First-principles data

formula	space group	case	theory	remark	energy of substitution [eV]
HfTaNbC3	P4mm	substitutional Ti impurity at the Ta site (TiTa) (site 2 of 2), 1-in-8 replacement	r²SCAN+D3(BJ)+SOC	doubtful: it includes the strain energy of another functional's geometry	-0.84
TaNbMoP3	P3m1	W substituting for Ta, 1 in 4	DFT (PBEsol)	-	0.89
Ta2RhAl3	P63/mmc	substitutional Nb impurity at the Ta site (NbTa), 1-in-12 replacement	r2SCAN meta-GGA	-	-0.15
ordered Ga0.75Al0.25P0.5As0.5	Amm2	substitutional Ge impurity at the As site (GeAs), 1-in-8 replacement	rev-vdW-DF2	doubtful: it includes the strain energy of another functional's geometry	1.35
Ga4Al3P7	Imm2	substitutional In impurity at the Ga site (InGa) (site 2 of 2), 1-in-8 replacement	DFT (PBEsol)	-	0.50
ScTe	P63/mmc	Cl substituting for Te (site 2 of 2), 1 in 16	DFT-LDA	-	0.36
CaRuZn	C2/m	substitutional Sr impurity at the Ca site (SrCa), 1-in-12 replacement	r2SCAN meta-GGA	-	0.63
Hf8CN4	R-3m	S substituting for N (site 2 of 2), 1 in 8	SevenNet-0 (machine-learned potential)	-	1.80
KZn2BO3Br2	R32	substitutional S impurity at the O site (SO), 1-in-12 replacement	DFT-LDA	doubtful: it includes the strain energy of another functional's geometry	2.99
Mg2SiO4	Cmc21	substitutional Y impurity at the Mg site (YMg) (4-fold site), 1-in-12 replacement	PET-MAD-S 1.6 (machine-learned potential)	-	-0.16
HfFe4Al8	I4/mmm	substitutional Zn impurity at the Al site (ZnAl) (12-fold site), 1-in-32 replacement	DFT (PBEsol)	-	0.58
Cu2ZnSnSe4	I-42m	W substituting for Sn, 1 in 4	r2SCAN meta-GGA	-	1.77
HfSn3S8	Pm	In substituting for Sn (site 2 of 3), 1 in 6	r²SCAN+D3(BJ)	-	0.58
VPt2S6	P-3m1	substitutional Cr impurity at the vanadium site (Cr_{V}), 1-in-4 replacement	rVV10	-	0.64
Cd2GeAs4	Pnma	Li substituting for Cd, 1 in 8	DFT (PBEsol)	-	-0.57
SrAuAs	P63/mmc	substitutional Se impurity at the As site (SeAs), 1-in-8 replacement	MS-PBEl	-	0.27